{"compound": "LaEuO3", "space_group": "P3m1", "method": "GGA-PBEsol", "energy to lift an f electron into the empty bands, in the Hubbard-I limit [eV]": 8.0}
{"compound": "UCo3C", "space_group": "Pm-3m", "method": "r²SCAN", "net magnetic moment [μB/atom]": 0.25}